{"formula": "isolated slab with 5 metal-atom layers built from bulk P21/c ZrO2 in the (111) orientation", "case": "with 4 HF taken up on each face per 49 Å² cell", "xc": "r2SCAN+rVV10", "remark": "not checked against measurements", "diagonal component of the surface stress tensor along the 7.33 Å cell edge (tension positive) [N/m]": -1.24, "transverse surface stress (90° to the 7.33 Å cell axis, tensile > 0) [N/m]": -0.26, "abs. shear surface stress (along the 7.33 Å cell axis) [N/m]": 0.08}